Simulation summary

[LDA against the same mixture relaxed again] HfMnZn2 (space group P21/m), compare: mixture: E(compound) − E(competing-phase mixture) in DFT-LDA = -35 meV/atom
[LDA against the same mixture relaxed again] ZrNb2Fe4Co (space group R3m), compare: mixture: E(compound) − E(competing-phase mixture) in DFT-LDA = -88 meV/atom
[LDA against the same mixture] ScNi4Be8 (space group I4/mmm), compare: mixture: E(compound) − E(competing-phase mixture) in DFT-LDA = 40 meV/atom
[LDA against the same mixture relaxed again] MoB2O6 (space group P1), compare: mixture: E(compound) − E(competing-phase mixture) in DFT-LDA = 59 meV/atom
[LDA against the same mixture relaxed again] Ag3GaI4 (space group Cm), compare: mixture: E(compound) − E(competing-phase mixture) in DFT-LDA = 118 meV/atom
[LDA against the same mixture relaxed again] Fe2Be17 (space group R-3m), compare: mixture: E(compound) − E(competing-phase mixture) in DFT-LDA = -33 meV/atom